Task: estimate the r²SCAN result for orthorhombic Th₂Cu₂In (Cmmm, #65).
Answer: net magnetic moment μ 0.00 μB/atom

Q: What does HSE give for orthorhombic BaZn₂O₃ (Cmc2₁, #36)?
A: The calculated direct gap E_g^dir is 3.55 eV.